Task: estimate the DFT (LDA) result for TiCuB (space group P-3m1) (fixed TiAuB cell).
Answer: density of states within about 0.2 eV of the Fermi level 0.611 states/eV per atom

Task: estimate the DFT (r2SCAN) result for TiRuRhGe (space group F-43m) (fixed MnRuRhGe cell).
Answer: density of states within about 0.2 eV of the Fermi level 1.205 states/eV per atom and mean Fermi velocity 1.841 10⁵ m/s